* AlMg2NaS4 [Pmn21], temperature: 300, grain: 20: r2SCAN+rVV10 phonon thermal conductivity κ_ph in the direction where it is highest, from the Boltzmann equation with r2SCAN at room temperature 6.38 W m⁻¹ K⁻¹, mean κ_lat at room temperature with no phonon–isotope scattering (r2SCAN phonon BTE) 5.75 W m⁻¹ K⁻¹, τ_4ph⁻¹/τ_tot⁻¹ for heat-carrying modes (r2SCAN-BTE, T = 300 K) 11.3 %, κ-weighted median phonon MFP (r2SCAN, BTE, 300 K) 72.2 nm, lattice thermal conductivity along the a axis at room temperature from the Boltzmann transport equation with r2SCAN 6.38 W m⁻¹ K⁻¹, phonon thermal conductivity along b at room temperature from r²SCAN Boltzmann transport calculations 5.03 W m⁻¹ K⁻¹
* CrHg3O6 [P3121]: r2SCAN meta-GGA net magnetic moment μ 0.0 μB/atom
* GdKS2 [R-3m]: HSE06 hybrid DFT (remark: the magnetic order is undecided) largest atom-resolved magnetic moment 6.99 Bohr magnetons, net magnetization 0.00 T, energy by which FM order is favored over the best competing order -1 meV per magnetic atom
* NF3 [R3m]: r2SCAN+rVV10 B_0 7 GPa
* Al2O5S2Th2 [I4/mmm]: r2SCAN meta-GGA net magnetic moment μ 0.0 μB/atom
* AgCu2Se4Ta [P-42m], gap: HSE06, wavelength: 193, period: 100, width: 30, height: 150: Meep, on r2SCAN with the gap of HSE06 wire-grid PER at 193 nm 42.0 dB, TM transmittance of the wire-grid polarizer at 193 nm 28 %
* Gd2HfO5 [Cmcm]: Boltzmann equation in the hybrid HSE06 HSE06 BTE fraction of phonon thermal conductivity arising from intermode tunneling at room temperature 3.48 %, mean relative phonon linewidth at room temperature (BTE, HSE06) 1.83 %
* orthorhombic perovskite CaO3V: r2SCAN+U lowest zone-centre optical mode frequency 139 cm-1